DFT results

compound & case & method & remark & net GPC (Ru, 200 °C) [atoms/nm²] & net GPC (Ru, 300 °C) [atoms/nm²] & net GPC (Ru, 400 °C) [atoms/nm²] \\
\hline
plasma-free ALD of Ru metal on Ru(0001) by successive pulses of Ru(CO)5, O2 and NH3 & doses: 10 Pa for 2 s then 100 Pa for 10 s then 100 Pa for 10 s, with 5 s purges & a mean-field microkinetic model on rev-vdW-DF2 (worse than guessing on published processes) & this model missed its lab check; the model has no sink for the precursor's carbon, so any that stays limits growth; unlimited, CVD-like growth from an endless supply of gas, with solid C favoured & 2000 & 130000 & 130000 \\